Q: What does rev-vdW-DF2 give for NH2 adsorbed on Sc/Si-terminated ScSi(010) (axes c < a < b) (remark: this method missed its lab check)?
A: The ΔE$_{form}$ (ref. NH$_{3}$(g) and H$_{2}$(g)) is -1.39 eV.

Q: What does HISS give for the nitrogen–vacancy complex (N$_{C}$–V$_{C}$) in 4H-silicon carbide in P6$_{3}$mc (C h site and C k site, spin polarization 0 μB at q=+3, 1 μB at q=+2, metastable atomic arrangement at q=+2) (remark: the pair isn't bound at some charges; such values missed their lab check)?
A: The Franck–Condon shift d$_{FC}$ in charge state +3, from the geometry of charge state +2 is 0.68 eV, the HR factor, q = +3, starting at the q = +2 geometry is 16, the effective phonon energy at charge +3, +3/+2 configuration coordinate is 39 meV, the Franck–Condon shift d$_{FC}$ in charge state +2, from the geometry of charge state +3 is 0.62 eV, the HR factor, q = +2, starting at the q = +3 geometry is 14 and the effective phonon energy at charge +2, +3/+2 configuration coordinate is 40 meV.

Q: What does TASK on r²SCAN geometries give for AlN:Si (P6₃mc) with [Si] = 6.7×10²⁰ cm⁻³ (1.39% of Al sites) (q = 0 dopants in a periodic supercell, undoped-host r2SCAN lattice parameters, site symmetry C$_{s}$, scalar-relativistic) (remark: not checked against measurements; another form is close in energy, and other methods may prefer it)?
A: The electron–dopant coupling strength (RMS matrix element × cell volume, Δk = 0.42 Å⁻¹, 0.50 eV from the CB edge) is 50 eV Å³.

Task: estimate the r2SCAN result for chlorine diffusing interstitially in pentatitanium trisilicide (Ti$_{5}$Si$_{3}$) in P6$_{3}$/mcm (highest saddle point for 3D diffusion, Cl coordinated by 6 Ti and 2 Si, host Si displaced from lattice sites).
Answer: Bader charge on Cl -1.06 e and Cl Bader volume 15.9 Å^3

Task: estimate the HSE06 result for the zirconium–vacancy complex (Zr$_{Ga}$–V$_{O}$) in monoclinic gallium oxide (on an Ga site with 6 O neighbours (mean 2.00 Å) and an O site with 4 Ga neighbours (mean 2.01 Å), total moment 1 μB at q = +2 and 0 μB at q = +1, metastable geometry at q = +2 and +1) (remark: one charge is never the lowest (negative U); the pair isn't bound at some charges; the host also self-traps holes; such barriers missed their lab check, and real ones can be far lower).
Answer: classical hole trapping barrier from configuration-coordinate potential energy curves, defect charge +1 before capture 0.30 eV and Marcus activation energy for hole capture by the defect in charge state +1 0.25 eV

Q: What does RPBE give for a single Re adatom on Pt(111) (remark: the same calculation in r2SCAN+rVV10 missed its lab check on metal adatoms)?
A: The adsorption energy relative to the free atom (negative = bound) is -4.518 eV.

Q: What does r²SCAN ΔSCF on r²SCAN+rVV10 geometries give for an O atom (bonded to H and C, and to Zn of the surface; donating an H bond to O) of intact adsorbed EtOH on fluorinated wurtzite ZnO(10$\bar{1}$0) (F coverage 11.9 nm⁻²) (surface coverage 0.75 nm⁻²) (remark: its lab check passed, but had no case like this; the surface is metastable, as it has a lower form)?
A: The E$_{B}$(O 1s) (adsorbate-free surface E$_{vac}$ = 0, calibrated to one experimental line) is 538.77 eV, the oxygen 1s core-electron binding energy shift (ΔCEBE) from the same level in the substrate is 1.60 eV, the initial-state contribution to the O 1s core-level shift relative to the substrate peak is 0.05 eV and the final-state (screening) contribution to the O 1s binding energy shift from the substrate line is 1.55 eV.

Q: What does r²SCAN with a full core hole give for an O atom (neighbours Ga at 1.89 Å (which has 5 O), In at 2.06 Å (6 O), In at 2.25 Å (5 O)) in non-crystalline In–Ga–Zn oxide with [In]:[Ga]:[Zn] = 2:2:1 (defect-free quenched configuration #6, spectral broadening 1 eV, measured ZnO peak used as the energy calibration standard) (remark: not checked against measurements; a learned potential made the glass)?
A: The O K-edge absorption intensity at the top of peak 1 of 3 (as a cross section) is 0.98 Mb, the X-ray absorption cross-section σ at the 2nd of 3 O K-edge peaks is 0.61 Mb and the photoabsorption cross-section σ at the 3rd of 3 O K-edge peaks is 0.78 Mb.

Task: estimate the r2SCAN result for an In atom (bonded to 6 O; to 7 O without the defect; 3.44 Å from the defect) at interstitial H (charge -1; as H on metal; nearest metals In at 1.8 Å, In at 2.2 Å, Ga at 2.7 Å, Zn at 2.8 Å and Ga at 2.9 Å) in non-crystalline In–Ga–Zn oxide with [In]:[Ga]:[Zn] = 2:1:2 (remark: not checked against measurements; a learned potential made the glass; usually not the lowest form at this charge; without the cell's charged background, about 0.2 eV higher per unit of positive charge; with the core hole its sign may differ).
Answer: initial-state In 1s core-level shift (CLS) from the mean In binding energy in the defect-free film -0.16 eV and initial-state contribution to the In 1s binding energy shift, referenced to the same atom with no defect present -0.10 eV

Q: What does r²SCAN + transition-state theory give for hydrogen interstitial defect in a-In-Zn-O, In/Zn = 5/1 (174-atom supercell, sample 7) (remark: a learned potential made the glass; not checked against measurements)?
A: The isotope ratio of diffusion coefficients D$_{H}$/D$_{D}$ at T = 100 °C is 2.2, the isotope ratio of diffusion coefficients D$_{H}$/D$_{D}$ at T = 200 °C is 1.8, the isotope ratio of diffusion coefficients D$_{H}$/D$_{D}$ at T = 300 °C is 1.6 and the isotope ratio of diffusion coefficients D$_{H}$/D$_{D}$ at T = 400 °C is 1.5.

Task: estimate the rev-vdW-DF2 result for an ordered monolayer of C6H6O (R-OH → RO* + ½ H2, R = phenyl) on Ag(111) (clean surface) (Γ = 4.63 molecules nm⁻², 2/cell) (remark: not checked against measurements).
Answer: ΔE$_{rxn}$ per molecule (vs uncoated surface + gas, negative if favourable) -0.20 eV, reaction energy per unit area relative to the uncoated surface and gas-phase molecules (negative = favorable) -0.9 eV/nm² and WF of the uncoated surface 4.78 eV

Task: estimate the RPBE on r²SCAN+rVV10 geometries result for one Fe atom on free-standing graphene with a six-atom hole (one ring) whose 6 rim atoms each carry one H (remark: the same calculation in r2SCAN+rVV10 missed its lab check; the top is a crossing of two electronic states).
Answer: transition-state energy relative to the isolated atom, for passage through the sheet 0.29 eV and transition-state energy for passing through the sheet, relative to an adatom on the pristine sheet 0.27 eV

Task: estimate the HSE06 result for the gallium–germanium complex (Ga$_{Zr}$–Ge$_{Zr}$) in monoclinic zirconia (minimum-energy configuration at every charge state) (remark: not checked against measurements).
Answer: lowest principal value of the elastic dipole tensor for q = -1, E$_{F}$ = E$_{VBM}$ (positive = expansive) -16.9 eV, P$_{2}$ (principal elastic dipole components ordered P$_{1}$ ≤ P$_{2}$ ≤ P$_{3}$, positive = expansive), q = -1, E$_{F}$ = E$_{VBM}$ -7.0 eV and largest principal value of the elastic dipole tensor in charge state -1 with the Fermi level at the VBM (positive for lattice expansion) -0.3 eV

Q: What does r²SCAN+rVV10 give for the band of the bend of OH bonded to Hf (one mode per cell) at the reacting site before the step O-H* + RuCp2 → O-Ru(C5H5)* + CpH on hydroxylated monoclinic HfO$_{2}$($\bar{1}$11) slab carrying 2.3 bridging and 2.3 terminal OH groups per square nanometer (in-plane cell area of 1.3 nm²) (remark: such values missed their lab check in r2SCAN+rVV10)?
A: The harmonic frequency is 691 cm⁻¹.

Task: estimate the r2SCAN result for the nitrogen–tin complex (N$_{Ge}$–Sn$_{Ge}$) in germanium (Ge) (net magnetization 1 μB (q = 0), 0 μB (q = -1)).
Answer: ΔQ (0/-1) 7.13 amu^½ Å and max. atomic displacement, 0/-1 0.98 angstrom

Q: What does optB86b-vdW on r²SCAN geometries give for cadmium at an interstitial site in zirconium nitride (ZrN) in Fm$\bar{3}$m (remark: not checked against measurements; it pushes an atom of N off its site)?
A: The solution energy of Cd relative to bulk Cd is 11.43 eV.

Task: estimate the LC-ωPBE-D3(BJ)/SMD//B3LYP-D4 result for the breaking of the Si-N bond in a cluster model of SiBN, SiF$_{3}$-NHBH$_{2}$, on reaction with HF$_{2}$⁻ in the aqueous phase (microsolvated by 3 extra waters, 1 mol/L etchant, associative route) (remark: this method missed its lab check).
Answer: Gibbs free energy of the reactant complex relative to the separated reactants at 25 °C 26.0 kJ/mol, Gibbs free energy of the first intermediate (adduct) relative to the separated reactants at 25 °C -14.3 kJ/mol, G(INT2, adduct) − G(separated reactants) at 25 °C 32.2 kJ/mol and Gibbs free energy of the product complex relative to the separated reactants at 25 °C -87.6 kJ/mol

Q: What does a collision-limit estimate on ωB97M-V//PBE0-D3(BJ) with Lindemann falloff give for the gas-phase reaction Rh(Me-amd)(CO)2 → Rh(Me-amd)(CO) + CO (Me-amd: N,N'-dimethylacetamidinate) (remark: not checked against measurements)?
A: The log10(k$_{max}$ / s⁻¹) at 300 °C in 100 Pa N$_{2}$, with k$_{max}$ an upper bound on the rate constant is 0.4.

Q: What does r2SCAN give for an O atom (bonded to 1 In and 3 Ga at 1.84 to 2.50 Å) in non-crystalline In–Ga–Zn oxide with [In]:[Ga]:[Zn] = 1:4:1 (pristine, quenched model 5) (remark: such values missed their lab check; a learned potential made the glass)?
A: The electric quadrupole coupling constant C_Q of the O-17 nucleus is 2.86 MHz and the electric field gradient asymmetry parameter is 0.47.

Task: estimate the r2SCAN result for an O atom (bonded to 2 In and 2 Zn; 2.76 Å from the defect) at an O vacancy (charge 0; the missing O was bonded to 2 In and 2 Zn; nearest metals In at 1.9 Å, In at 1.9 Å, Zn at 2.2 Å, Zn at 2.3 Å and Ga at 3.4 Å) in amorphous InGaZnO$_{4}$ cooled from the melt at 3 K/ps (remark: such values missed their lab check; a learned potential made the glass).
Answer: electric quadrupole coupling constant C_Q of the O-17 nucleus 2.77 MHz and electric field gradient asymmetry parameter 0.52

Q: What does DLPNO-CCSD(T)/CBS//B3LYP-D4 plus ωB97M-V/SMD solvation give for the breaking of the Ge-Si bond in a cluster model of SiGe, GeH$_{2}$(SiH$_{3}$)-SiH$_{3}$, on reaction with HF$_{2}$⁻ in the aqueous phase (2 more waters included explicitly, 1 mol dm⁻³ etchant, proceeds directly with no adduct) (remark: this method missed its lab check; the change with temperature is unreliable; ωB97M-V's barriers for Ge and SiGe are far above those from measured etch rates)?
A: The log₁₀(k$_{TST}$/s⁻¹) per bond (80 °C, [etchant] = 1 M) is -14.0.

Q: What does HSE06 (relaxed in HSE06) give for substitutional Cl on the O site in amorphous In-Ga-O (In:Ga = 2:1) (site-averaged) (remark: a learned potential made the glass; not checked against measurements; a lower hop is often missed; one hop doesn't show how mobile it is)?
A: The lowest single-hop migration barrier of Cl, charge +1 is 1.64 eV.

Task: estimate the HSE06 result for the indium–nickel complex (In$_{Si}$–Ni$_{i}$) in silicon (Si) (net magnetization 0 μB (q = +1), 1 μB (q = 0)).
Answer: (+1/0) CTL above the VBM 0.11 eV and (+1/0) CTL below the CBM 1.03 eV

Task: estimate the rev-vdW-DF2 result for an ordered monolayer of the carboxylic acid C9H18O2 (R-COOH → RCOO* + H*, R = octyl, H* on a surface anion) on bare (10$\bar{1}$0) surface of AlN (Γ = 4.32 molecules nm⁻², 2/cell) (remark: this kind of calculation missed its lab check; such tilts were far too large).
Answer: mean polar angle of the tail axes w.r.t. the surface normal 36 degrees